Formula & Functional & Separation work [J/m²] & Shortest interatomic distance across the interface [Å] & CPD [eV] \\
\hline
I4/mmm MoSi2(110) on Pm-3m LaCd(110) & r2SCAN+rVV10 & 2.54 & 2.75 & 0.876 \\